Simulation summary

* zinc blende ZnS (space group No. 216), cobalt interstitial migration, path: the lowest for long-range travel, charge +1: r2SCAN meta-GGA (remark: not checked against measurements) migration energy Em at ΔV/V0 = -1.5% (hydrostatic) 0.637 eV, migration energy Em at ΔV/V0 = +1.5% (hydrostatic) 0.542 eV, diffusion barrier with -2% equibiaxial strain applied in the (001) plane (most favourable orientation) 0.634 eV, diffusion barrier with +2% equibiaxial strain applied in the (001) plane (most favourable orientation) 0.522 eV, Em under [110] uniaxial stress at -1% strain (most favourable orientation) 0.594 eV, Em under [110] uniaxial stress at +1% strain (most favourable orientation) 0.562 eV
* α-quartz germanium oxide, ruthenium interstitial migration, path: the lowest for long-range travel along one line, charge +1: r2SCAN meta-GGA (remark: the supercell may bias an open shell's anisotropy; not checked against measurements) migration energy Em at ΔV/V0 = -1.5% (hydrostatic) 0.243 eV, migration energy Em at ΔV/V0 = +1.5% (hydrostatic) 0.188 eV, migration energy at -2% biaxial strain in the (001) plane 0.301 eV, migration energy at +2% biaxial strain in the (001) plane 0.125 eV, Em under [100] uniaxial stress at -1% strain (most favourable orientation) 0.263 eV, Em under [100] uniaxial stress at +1% strain (most favourable orientation) 0.192 eV
* bixbyite scandium(III) oxide, carbon interstitial migration, path: the lowest for long-range travel, charge -2: r2SCAN meta-GGA (remark: a rival form or path lies close; not checked against measurements) migration energy Em at ΔV/V0 = -1.5% (hydrostatic) 1.917 eV, migration energy Em at ΔV/V0 = +1.5% (hydrostatic) 1.979 eV, Em under [110] uniaxial stress at -1% strain (most favourable orientation) 1.859 eV, Em under [110] uniaxial stress at +1% strain (most favourable orientation) 1.926 eV
* wurtzite ZnO (space group P63mc), Pd migration by the interstitial mechanism, path: the lowest for long-range travel, charge 0: r2SCAN meta-GGA (remark: a rival form or path lies close; not checked against measurements) migration energy Em at ΔV/V0 = -1.5% (hydrostatic) 0.907 eV, migration energy Em at ΔV/V0 = +1.5% (hydrostatic) 0.896 eV, migration energy at -2% biaxial strain in the (001) plane 0.897 eV, migration energy at +2% biaxial strain in the (001) plane 0.870 eV, Em under [100] uniaxial stress at -1% strain (most favourable orientation) 0.939 eV, Em under [100] uniaxial stress at +1% strain (most favourable orientation) 0.916 eV
* wurtzite BeO (space group P63mc), Pd migration by the interstitial mechanism, path: the lowest for long-range travel within one plane, charge 0: r2SCAN meta-GGA (remark: not checked against measurements) migration energy Em at ΔV/V0 = -1.5% (hydrostatic) 0.653 eV, migration energy Em at ΔV/V0 = +1.5% (hydrostatic) 0.592 eV, migration energy at -2% biaxial strain in the (001) plane 0.634 eV, Em under [100] uniaxial stress at -1% strain (most favourable orientation) 0.640 eV, Em under [100] uniaxial stress at +1% strain (most favourable orientation) 0.614 eV
* rhombohedral lanthanum aluminum oxide, gallium interstitial migration, path: the lowest for long-range travel along one line, charge +3: r2SCAN meta-GGA (remark: rough, as the host's stress is far from linear; a rival form or path lies close; not checked against measurements) migration energy Em at ΔV/V0 = -1.5% (hydrostatic) 0.788 eV, migration energy Em at ΔV/V0 = +1.5% (hydrostatic) 0.572 eV, migration energy at +2% biaxial strain in the (001) plane 0.202 eV
* Pt (space group Fm-3m), Ag migration by the vacancy mechanism, path: the lowest for long-range travel, on Pt's site, paired with a vacancy of Pt: DFT (PBEsol) (remark: a rival form or path lies close; this method missed its lab check) migration energy Em at ΔV/V0 = -1.5% (hydrostatic) 1.378 eV, migration energy Em at ΔV/V0 = +1.5% (hydrostatic) 1.247 eV, diffusion barrier with -2% equibiaxial strain applied in the (111) plane (most favourable orientation) 1.289 eV, diffusion barrier with +2% equibiaxial strain applied in the (111) plane (most favourable orientation) 1.204 eV, Em under [100] uniaxial stress at -1% strain (most favourable orientation) 1.260 eV, Em under [100] uniaxial stress at +1% strain (most favourable orientation) 1.216 eV